Task: estimate the DFT (PBEsol) result for the (001) DyNiSi₂ surface (space group Cmcm, orthorhombic) (3.9 Å film) (remark: not the ground state; doubtful).
Answer: DOS within ~0.2 eV of EF 2.511 states/eV per atom

Q: What does hybrid DFT (HSE06) give for the (110) BPd₂ surface (space group Pnnm, orthorhombic) (13.8 Å film)?
A: The DOS within ~0.2 eV of EF is 0.224 states/eV per atom.

Task: estimate the vdW-DF3-opt1 result for BaGaIr₂Sn (space group P4/nmm, tetragonal).
Answer: DOS within ~0.2 eV of EF 0.435 states/eV per atom

Q: What does MGGAC give for PtSc₂Sn (space group P2₁/m, monoclinic)?
A: The DOS within ~0.2 eV of EF is 0.197 states/eV per atom.

Task: estimate the hybrid DFT (HSE06) result for a (110) film of HfPdCu (about 7 Å thick, with Zn for the outermost Cu).
Answer: DOS within ~0.2 eV of EF 0.421 states/eV per atom

Task: estimate the DFT (r2SCAN) result for the (100) surface of NbSe4 (space group P4/mcc) (5.9 Å film) (remark: doubtful).
Answer: DOS within ~0.2 eV of EF 0.304 states/eV per atom

Q: What does DFT (PBEsol) give for the (001) AgNi₄S₈ surface (space group F4̄3m, cubic) (9.6 Å film)?
A: The DOS within ~0.2 eV of EF is 0.466 states/eV per atom.

Task: estimate the DFT (PBEsol) result for the (001) surface of Ti3Ta2C4 (space group C2/m) (13.0 Å film).
Answer: DOS within ~0.2 eV of EF 0.514 states/eV per atom